## adsorbate-free Pt(111), one impact of a neutral 14.3 eV Xe atom, incident at 45° from the normal, on a line that passes 1.72 Å from Pt at the top and 1.99 Å from Pt at the top, slab at 0 K, at the moment of the greatest force on the projectile
DFT (r2SCAN) results
remark: not checked against measurements; one trajectory, not a mean
potential energy (relative to the slab at rest and the projectile far away): 3.75 eV

## Si(100)-2×1 fully covered by Br-Si-Si-Br dimers, one impact of a neutral 35 eV Ar atom, incident along the normal, aimed at a point 0.1 Å from the middle of the widest gap between the top atoms, on a line that passes 1.90 Å from Si 1.2 Å below the top and 0.15 Å from Si 2.5 Å below the top, slab at 0 K, at the moment of the greatest force on the projectile
RPBE on r2SCAN geometries results
remark: not checked against measurements; one trajectory, not a mean
potential energy (relative to the slab at rest and the projectile far away): 18.64 eV

## adsorbate-free W(100), one impact of a neutral 15 eV He atom, incident along the normal, on a line that passes 0.93 Å from W at the top and 1.44 Å from W 1.5 Å below the top, slab at 0 K, at the moment of the greatest force on the projectile
RPBE on r2SCAN geometries results
remark: not checked against measurements; one trajectory, not a mean
potential energy (relative to the slab at rest and the projectile far away): 11.16 eV

## monolayer of MoS2, one impact of a neutral 35 eV Ar atom, incident along the normal, aimed at a point 0.1 Å from the middle of the widest gap between the top atoms, on a line that passes 1.73 Å from S at the top and 1.87 Å from S at the top, slab at 0 K, at the moment of the greatest force on the projectile
RPBE on r2SCAN geometries results
remark: not checked against measurements; one trajectory, not a mean
potential energy (relative to the slab at rest and the projectile far away): 12.24 eV

## graphite(0001), one impact of a neutral 5 eV Ar atom, incident at 60° from the normal, on a line that passes 1.80 Å from C at the top and 0.95 Å from C at the top, slab at 0 K, at the moment of the greatest force on the projectile
RPBE on r2SCAN geometries results
remark: not checked against measurements; one trajectory, not a mean
potential energy (relative to the slab at rest and the projectile far away): 1.04 eV

## fluorinated (-111) surface of monoclinic HfO2 with 18.3 fluorine atoms per square nanometer, one impact of a neutral 15 eV Ar atom, incident along the normal, on a line that passes 1.14 Å from F 1.0 Å above the top and 1.30 Å from Hf 0.5 Å below the top, slab at 0 K, at the moment of the greatest force on the projectile
RPBE on r2SCAN geometries results
remark: not checked against measurements; one trajectory, not a mean
potential energy (relative to the slab at rest and the projectile far away): 4.40 eV